Calculated properties

We ran AM05 on GeSi₃C₆ (space group No. 8) (remark: doubtful: it includes the strain energy of another functional's geometry) and found that its heat of formation is 0.51 eV per atom.